Formula; System; Method; Remark; Result
N-decorated O vacancy near the interface of amorphous HfO2 on amorphous In2O3; 1.0 Å into the amorphous HfO2 from interface 1; HSE; "one site in one model; the defect moves or rebonds away from this site"; "net spin magnetic moment in charge state +5 0.00 μ_B; minimum bond length at the N atom (N–O bond), charge state +5 1.228 Å; intrinsic atomic orbital charge, N atom, q = +5 0.36 e"
Si vacancy near the SiO2/Si(111) interface; 4.0 Å into the Si from interface 1, at a site bonded to 4 Si; HSE; one site in one model; "net spin magnetic moment in charge state +1 1 μ_B; shortest distance between Si atoms on opposite sides of the vacancy, charge state +1 2.79 Å; maximum Hirshfeld spin moment on a single atom (Si), charge state +1 0.37 μ_B"
O-vacancy defect near the HfO2(100) (orthorhombic)/Al2O3 (amorphous) interface; 0.1 Å into the orthorhombic HfO2 from interface 2, at a site bonded to 1 Al + 2 Hf; HSE; one site in one model; "net spin magnetic moment in charge state -1 1 μ_B; shortest interatomic distance across the vacant site, Al-Hf, for charge state q = -1 3.00 Å; maximum Hirshfeld spin moment on a single atom (Hf), charge state -1 0.27 μ_B"
interstitial O near the interface of monoclinic ZrO2(001) on amorphous SiO2; 2.4 Å into the monoclinic ZrO2 from interface 1, bonded to 1 O at charge +2, bonded to 1 Si + 1 Zr at charge -2; HSE; "one site in one model; the defect moves or rebonds away from this site"; "net spin magnetic moment in charge state -1 1 μ_B; minimum bond length at the O atom (O–Si bond), charge state -1 1.582 Å; intrinsic atomic orbital charge, O atom, q = -1 -0.87 e; maximum Hirshfeld spin moment on a single atom (O), charge state -1 0.51 μ_B"